Simulation summary

| Crystal | Symmetry | Theory | Mean distance from W to its 5 nearest neighbours [Å] | Mean distance from Mo to its 5 nearest neighbours [Å] |
|---|---|---|---|---|
| Y2MoWAs6 | Pm | r2SCAN | 2.463 | 2.467 |